Simulation summary

cubic ordered Sr0.5Ca0.5Cd (No. 225) was studied in DFT-PBE, where its ΔE_mix vs. Pm-3m SrCd and Pm-3m CaCd equals 9.493 meV/atom, its ν_H equals 0.262, its polycrystalline longitudinal elastic wave velocity v_l equals 3.220 km s⁻¹, its polycrystalline shear wave velocity equals 1.830 km s⁻¹ and its Debye temperature from elastic constants equals 192.6 K.